compound, symmetry, method, result
CsLiTeBr6, "P312, no. 149", HSE, calculated Eg 3.31 eV
cesium cerium chloride CsCeCl5, "C2/c, no. 15", r2SCAN+rVV10, distance between the nearest cerium and chlorine atoms 2.56 Å; distance between the nearest cesium and chlorine atoms 3.54 Å
Ru2ZnB, Cmcm, r²SCAN, enthalpy of formation -0.22 eV atom⁻¹
C16H20Mo6N6NiO22, "P-1, no. 2", r2SCAN+rVV10, in-plane hole mass 44 m_0; valence-band density-of-states effective mass 6.7 m_0; VB effective density of states at 300 K 4.3e+20 cm⁻³; energy separation to the next valence band of the same spin 0.09 eV; separation of the valence-band edges of the two spin channels 0.06 eV
α-NdIr2Si2, -, r²SCAN, density of states at the Fermi level with spin-orbit coupling 0.40 per eV per atom
lanthanum iridium tin germanide La4Ir2Sn3Ge2, "C2/m, no. 12", r²SCAN, Ge 4p partial density of states at the Fermi level per eV per Ge atom 0.28
yttrium copper germanide YCuGe3, "P2/m, no. 10", r²SCAN, width of the energy range where the principal components of Re ε differ in sign 0.00 eV; average interband dielectric loss factor ε″ over the 800–2500 nm band 41
NbCr2B4, Immm, r²SCAN, reflectance at 450 nm 46 %; reflectance at 550 nm 53 %; reflectance at 633 nm 54 %; reflectance at 650 nm 55 %